First-principles data

Crystal & Symmetry & Case & Method & Remark & Result \\
\hline
SnGeSb₂Te₅ & R3m & - & LDA & - & volume 30.1 Å³/atom \\
Ni2CuTi & I4/mmm & - & MVS & - & density of states within about 0.2 eV of the Fermi level 0.443 states/eV per atom; mean Fermi velocity 3.983 10⁵ m/s \\
cobalt monoboride & Pnma & (001) in-plane biaxial strain of +0.8% & MACE-MPA-0 (machine-learned potential) & - & lowest optical phonon at the zone centre (negative if imaginary) 168.0 cm⁻¹ \\
MgPbCdSnTe4 & P2/m & - & r2SCAN & - & lowest optical phonon at the zone centre (negative if imaginary) 30.68 cm⁻¹ \\
V4LiCuC2 & P-6m2 & - & WC & - & density of states within about 0.2 eV of the Fermi level 0.795 states/eV per atom \\
MoNbCN & R3m & under 2.5 GPa & HSE06 & - & calculated band gap 0.00 eV \\
Zn₄CuIrSi₂ & P-6m2 & - & PBEsol & - & density of states within about 0.2 eV of the Fermi level 0.286 states/eV per atom; shear modulus (Hill average) 37.31 GPa; Young's modulus (Hill average) 102.7 GPa; elastic constant C11 222.1 GPa; elastic constant C12 171.0 GPa; elastic constant C13 58.38 GPa \\
VAu₃Se₄ & P-43m & - & PBEsol & without LO-TO splitting & highest zone-center phonon 282 cm-1 \\
HgMg₂P₂ & P3m1 & - & PET-OMAD-S (machine-learned potential) & without LO-TO splitting & highest zone-center phonon 302 cm-1 \\
MoHf₃N₄ & I4/mmm & - & PBEsol & - & formation energy -1.49 eV/atom \\
antimony(III) sulfide & P2₁/c & - & rVV10 & - & lowest optical phonon at the zone centre (negative if imaginary) 25.55 cm⁻¹ \\
HgMg3S4 & P-4m2 & - & rSCAN & without LO-TO splitting & highest zone-center phonon 394 cm-1 \\
CaTiPt2Ge & I-4m2 & - & HSE06 & - & density of states within about 0.2 eV of the Fermi level 0.574 states/eV per atom; shear modulus (Hill average) 25.18 GPa; Young's modulus (Hill average) 70.80 GPa; elastic constant C11 130.7 GPa; elastic constant C12 116.7 GPa; elastic constant C13 114.5 GPa \\
ZnSc2In & Cmcm & - & PBEsol & doubtful: the cells may differ in a second way, such as a distortion that only some of them made, so their differences needn't come from the stated change & electron-phonon coupling constant λ 0.209; electrons' mean free path at 300 K 5.590 nm \\
Hf2VN3 & Immm & - & BEEF-vdW & - & density of states within about 0.2 eV of the Fermi level 0.392 states/eV per atom; spin polarisation near the Fermi level 22.13 %; largest spin moment on one atom 1.719 μB \\
Al₂CuCoPt & Cm & - & r2SCAN & - & lattice constant a 7.021 Å; lattice constant b 4.055 Å; lattice constant c 5.001 Å; density 8.666 g/cm³; mean distance to the nearest neighbour 2.433 Å; mean distance from Co to its 11 nearest neighbours 2.564 Å \\
YTeI & P4/nmm & - & PBEsol & - & electron effective mass 0.43 m_e \\
Zn₆AuCd₃Rh₂ & I4mm & - & r²SCAN+SOC & - & formation energy -0.17 eV/atom \\
Si₇C & Amm2 & - & HSEsol & - & lowest optical phonon at the zone centre (negative if imaginary) 91.06 cm⁻¹ \\
VTi₅C₃N₃ & P3m1 & - & r2SCAN & - & formation energy -1.43 eV/atom \\
W2Cu & P-3m1 & - & HSE06 & - & elastic Debye temperature 317.8 K \\
GaSc₃LaN₅ & R3m & - & PBEsol & - & elastic constant C44 75.03 GPa; Poisson's ratio (Hill average) 0.313; longitudinal speed of sound in a polycrystal 7.101 km/s; transverse speed of sound in a polycrystal 3.705 km/s; elastic Debye temperature 539.6 K \\
Al₂CuSe₃I & Cm & - & r2SCAN & - & hole mass (harmonic mean over directions) 1.098 m_e \\
GaCoRuTi & F-43m & under 4 GPa & SevenNet-0 (machine-learned potential) & - & volume 13.2 Å³/atom \\